{"formula": "rhombohedral ordered SrZr0.2Ti0.8O3", "sg": "#166", "xc": "DFT (r2SCAN)", "energy of formation [eV per atom]": -3.47}
{"formula": "monoclinic BaUTe6", "sg": "#14", "xc": "r2SCAN+rVV10", "distance to the next valence band of its spin [eV]": 0.00}